Calculated properties

With r2SCAN, we obtain for a (001)-oriented Ti4Nb2Mo surface [P-1, #2] (slab thickness = 6.0 Å) a mean distance to the nearest neighbour of 2.607 Å, a distance between the film's outermost nuclei of 4.758 Å and a shortest distance between two atoms of 2.590 Å.
Calculations on a (010)-oriented InGaPSb surface [Cm, #8] (slab thickness = 10.6 Å) with r2SCAN yield a mean distance to the nearest neighbour of 2.482 Å, a distance between the film's outermost nuclei of 9.607 Å and a shortest distance between two atoms of 2.323 Å.
Calculations on a (10-10)-oriented Nb4W3Mo2 surface [P-3m1, #164] (slab thickness = 3.9 Å) with r2SCAN yield a mean distance to the nearest neighbour of 2.499 Å, a distance between the film's outermost nuclei of 2.464 Å and a shortest distance between two atoms of 2.316 Å.
Calculations on a (001)-oriented Au2Ag3 surface [Immm, #71] (slab thickness = 14.3 Å) with r2SCAN yield a mean distance to the nearest neighbour of 2.853 Å, a distance between the film's outermost nuclei of 12.88 Å and a shortest distance between two atoms of 2.824 Å.
With r2SCAN, we obtain for a (10-10)-oriented YSc3Ni4 surface [R-3m, #166] (slab thickness = 6.4 Å) a mean distance to the nearest neighbour of 2.597 Å, a distance between the film's outermost nuclei of 5.265 Å and a shortest distance between two atoms of 2.392 Å.
Calculations on the (010) surface of Zr2TiC2 [C2/m] (7.0 Å film) with r2SCAN yield a mean distance to the nearest neighbour of 2.167 Å, a distance between the film's outermost nuclei of 4.750 Å and a shortest distance between two atoms of 2.067 Å.
Calculations on the (110) surface of ZrAgZn2 [Fm-3m] (4.5 Å film) with r2SCAN yield a mean distance to the nearest neighbour of 2.776 Å, a distance between the film's outermost nuclei of 3.076 Å and a shortest distance between two atoms of 2.740 Å.
With r2SCAN, we obtain for a (010)-oriented Ag4CuIn surface [Amm2, #38] (slab thickness = 8.8 Å) a mean distance to the nearest neighbour of 2.665 Å, a distance between the film's outermost nuclei of 7.505 Å and a shortest distance between two atoms of 2.408 Å.